Computed values

| compound | space group | functional | bulk modulus B [GPa] | lab value |
|---|---|---|---|---|
| T2-Ta5B2Si | I4/mcm | PET-OMat-S (machine-learned potential) | 244 | - |
| TaScBa2O6 | P4/mmm | SevenNet-l3i5 (machine-learned potential) | 141 | - |
| Mo3WSi8 | Immm | MACE-MPA-0 (machine-learned potential) | 262 | - |
| L12 yttrium trialuminide | - | PET-OMat-S (machine-learned potential) | 72 | - |
| MgW2 | Fd-3m | GGA-PBE | 166 | - |
| ordered Hf1.5Ti0.5N | Amm2 | MACE-MPA-0 (machine-learned potential) | 210 | - |
| AlHf6BSb | P-6 | PET-OMat-S (machine-learned potential) | 121 | - |
| antifluorite dimagnesium plumbide | - | GGA-PBEsol | 39 | bulk modulus 38.6 GPa (Voigt average from measured stiffnesses) |